DFT results

Q: What does r2SCAN+rVV10 give for hexafluorobutadiene adsorbed on β-Si3N4(0001) with 6.0 OH and 6.0 NH per nm² (coverage 0.67 per nm², intact) (remark: the surface is metastable, as it has a lower form)?
A: The deformation energy of the surface is 0.01 eV, the deformation energy of the adsorbate is 0.02 eV, the interaction energy of the deformed adsorbate and surface is -0.59 eV and the nonlocal dispersion term of the adsorption energy is -0.34 eV.

Q: What does r2SCAN + T-matrix and Boltzmann transport give for F on C's site in 4H-SiC [P63mc] (4H polytype, hexagonal (h) C site, charge +1, F relaxed off the site, no free-carrier scattering, 1e20 defects/cm³, averaged over directions) (remark: this method missed its lab check on dopants that give free carriers; the defect's scattering is probably a little low)?
A: The lattice thermal conductivity at 300 K (with only the defect's force-constant change) is 173 W/(m K).

Task: estimate the RPBE on r2SCAN+rVV10 geometries result for a shorted capacitor of tetragonal (P4mm) KNbO3 (001) between Ir-ended IrAl(001) electrodes (17 cation planes thick, ending in NbO2, CsCl-type IrAl strained to fit the film, abrupt single-domain model) (remark: the same calculation in HSE06 missed its lab check; the electrode is strained by up to 6.1%; sensitive to the k-mesh; carriers spilled into the film in r2SCAN+rVV10, so barriers and fields reflect a pinned band edge, not the interface).
Answer: electron barrier (interface that the polarization points away from) 0.06 eV, electron barrier (interface that the polarization points toward) -0.52 eV, hole barrier (interface that the polarization points away from) 1.58 eV and hole barrier (interface that the polarization points toward) 2.16 eV

Q: What does LC-ωPBE-D3(BJ)/SMD//B3LYP-D4 give for the aqueous reaction in which water, with the aid of H₃PO₄, breaks the Si-Br bond on post-halogen-etch silicon (modeled as the cluster Si(SiH₃)₃-Br) (1 M etchant, 3 more waters treated explicitly, direct channel with no intermediate adduct, distinct from the lowest-lying path found) (remark: this method missed its lab check)?
A: The Gibbs energy barrier at 25 °C (largest rise from the reactants or any minimum reached first) is 52.0 kJ/mol.

Q: What does DFT-r2SCAN give for a Ga atom (bonded to 4 O; 3.27 Å from the defect) at an O vacancy (charge +2; the missing O was bonded to 1 Ga and 3 Zn; nearest metals Zn at 2.1 Å, Zn at 2.4 Å, Ga at 2.5 Å, Ga at 2.9 Å and Zn at 3.2 Å) in amorphous multicomponent oxide with In, Ga and Zn cations in a mole ratio of 1:3:6 (remark: such values missed their lab check; a learned potential made the glass; the structure isn't a minimum in HSE06; includes a lasting rearrangement of the glass)?
A: The quadrupole coupling C_Q of ⁷¹Ga is -15.2 MHz and the field-gradient asymmetry η is 0.56.

Q: What does ωB97M-V/C-PCM//B3LYP-D4 give for water-induced Si-C bond scission in the SiF₃-CH₂CH₂SiH₃ cluster model of SiC or SiCO in aqueous solution (associative route in pure H₂O, 3 explicit waters in addition to the reactants) (remark: this method missed its lab check)?
A: The Gibbs energy of the reactant complex relative to the separated reactants (25 °C) is 31.6 kJ/mol, the Gibbs energy of the first transition state relative to the separated reactants (Si-O forms and 2 H transfers, 25 °C) is 74.8 kJ/mol, the Gibbs energy of the intermediate relative to the separated reactants (adduct, 25 °C) is 45.1 kJ/mol, the Gibbs energy of the second transition state relative to the separated reactants (Si-C breaks and 3 H transfers, 25 °C) is 155.0 kJ/mol and the Gibbs energy of the product complex relative to the separated reactants (25 °C) is -46.4 kJ/mol.

Task: estimate the transition-state theory on rev-vdW-DF2//r2SCAN+rVV10 result for the reaction HfI4 → HfI3* + I* at a full inhibitor layer of trimethoxy(propyl)silane (bound by Si(nPr)(OMe)3 → SiC6H15O3* + ½ H2; 1.9 per nm²) on clean Ru(0001) (1.57 nm² surface unit cell, gas-phase pressure of 10 Pa) (remark: not checked against measurements; from a constrained structure, not a true saddle; the inhibitors move aside, over an unknown barrier; the top may be a constrained point on the way into the layer; with estimated vibrations).
Answer: log10 of the rate constant of the reaction from the adsorbed state in s⁻¹ (250 °C) 11.8 and log10 of the reaction probability per collision (250 °C) -1.2

Task: estimate the r2SCAN+rVV10 result for Ir(111) with adsorbed H₂ and no other surface species or termination layer (molecular adsorption, coverage 0.98 nm⁻²) (remark: at best metastable, as a reacted form is lower in r2SCAN+rVV10).
Answer: net Bader charge on the adsorbate -0.01 e and work function change on adsorption -0.05 eV

Q: What does DFT-HSE06 give for a titanium vacancy in rutile (titanium dioxide) (charge -3, spin 1/2, about C1 symmetry, nucleus: O with 3 Ti at 1.94 to 2.00 Å, 2.45 Å from the atom with the most spin) (remark: this charge is never the stable one)?
A: The principal ¹⁷O hyperfine value (smallest in size) is -4.96 MHz, the principal ¹⁷O hyperfine value (middle in size) is -5.22 MHz, the principal ¹⁷O hyperfine value (largest in size) is -59.5 MHz and the core-polarization part of the isotropic ¹⁷O hyperfine coupling is 15.5 MHz.

Task: estimate the DD-r2SCAN result for a tellurium-on-oxygen substitution in m-hafnium oxide (oxygen site having 3 hafnium neighbours, mean distance 2.08 Å, excess of spin-up over spin-down worth 0 μB at charge 0 and 1 μB at charge -1).
Answer: transition level above valence band (0/-1) 5.89 eV and transition level below conduction band (0/-1) 0.69 eV

Task: estimate the r2SCAN ΔSCF on r2SCAN+rVV10 geometries result for a surface Si atom (bonded to 4 O, and to S of the adsorbate; 1.5 Å below the adsorbate-free surface's top heavy atom) beside intact adsorbed EtSH on dried a-SiO₂ with strained, exposed Si atoms and 1.4 free OH groups per nm² (coverage 0.69 × 10¹⁴ cm⁻²) (remark: its lab check passed, but had no case like this; one small patch, and a learned potential made the glass; the surface is metastable, as it has a lower form; at best metastable, as a reacted form is lower).
Answer: core-level Si 2p3/2 binding energy (from the vacuum level of the adsorbate-free surface, calibrated to one measured line) 109.25 eV, core-level Si 2p3/2 binding-energy shift (relative to the substrate's own line) 0.44 eV, initial-state part of the Si 2p3/2 shift (relative to the substrate's own line) 0.87 eV and final-state (screening) part of the Si 2p3/2 shift (relative to the substrate's own line) -0.43 eV

Task: estimate the PBE0-D3(BJ)//ωB97X-D3(BJ) result for the gas-phase dissociative electron attachment e⁻ + Ta(NtBu)(NMe2)3 → Ta(NtBu)(NMe2)2⁻ + NMe2 (remark: not checked against measurements).
Answer: thermochemical threshold energy at 0 K 3.44 eV